Formula	Symmetry	Functional	Result
barium iron plutonium oxide (Ba$_4$FePu$_3$O$_{12}$)	#2	r2SCAN+U	iron site moment 3.39 μ_B
Ti-Mn-Pd compound Ti$_8$MnPd$_3$	#123	r2SCAN	net spin moment 0.00 Bohr magnetons per atom
RbRuHCl$_6$	#2	r2SCAN+rVV10	number of electrons in occupied 3p states per Cl atom 5.4; normalized first moment of the occupied Cl 3p projected density of states about the VBM -2.79 eV
Mg-Ni-In compound Mg$_2$NiIn$_2$	#72	r2SCAN	number of electrons in occupied 3d states per Ni atom 9.0; barycentre of the filled part of the Ni 3d band referenced to the Fermi energy -1.82 eV; number of electrons in occupied 5s states per In atom 1.4; barycentre of the filled part of the In 5s band referenced to the Fermi energy -5.54 eV; number of electrons in occupied 5p states per In atom 2.7; barycentre of the filled part of the In 5p band referenced to the Fermi energy -3.00 eV
ordered Mg$_{0.5}$Zn$_{2.5}$Ga	#71	r2SCAN	position of the reflectivity dip 520 nm; reflectivity at the dip 70 %
ordered Hg$_{0.5}$Cd$_{0.5}$Se	#31	r2SCAN+rVV10	K/μ 4.09; longitudinal sound velocity v$_L$ 3.22 km s⁻¹; v$_t$ 1.38 km s⁻¹; average sound velocity 1.56 km s⁻¹; Debye characteristic temperature 152 K; minimum phonon thermal conductivity 0.36 W m-1 K-1
Fr$_2$SeBr$_4$	#139	r2SCAN+rVV10	average QTAIM atomic volume of Fr 43.2 Å³; average QTAIM atomic volume of Se 28.5 Å³; average QTAIM atomic volume of Br 39.5 Å³
Ca2Ru3RhSi4	P-4m2	r2SCAN	ħω_p 3.13 eV; root-mean-square Fermi velocity 3.73 ×10⁵ m/s; figure of merit ρ$_{0λ}$ 20.2 ×10⁻¹⁶ Ω m²; minimum plasma energy ħω_p 2.98 eV; ω$_p$,max 3.20 eV; resistivity × MFP along the best axis 18.7 ×10⁻¹⁶ Ω m²
Cu-Ag-Au compound Cu$_2$Ag$_2$Au$_7$	#44	r2SCAN	average interband dielectric loss factor ε″ over the 800–2500 nm band 32
G-phase Nb$_6$Co$_{16}$Ge$_7$	-	r2SCAN	Fermi-level DOS projected onto Nb 4d orbitals (per eV per Nb atom) 0.52; Fermi-level DOS projected onto Co 3d orbitals (per eV per Co atom) 0.48; Fermi-level DOS projected onto Ge 4s orbitals (per eV per Ge atom) 0.011; Fermi-level DOS projected onto Ge 4p orbitals (per eV per Ge atom) 0.13
sodium bismuth indium oxide (Na$_4$BiInO$_6$)	#5	r2SCAN	rigidity modulus 52.9 GPa; E 131 GPa; Poisson ratio 0.24; ρ 5.61 g/cm3; hydrostatic bulk modulus 80.8 GPa; A$_U$ 0.31
Rb2Be2Si2O7	Pnn2	r2SCAN	splitting of the top two valence bands 0.00 eV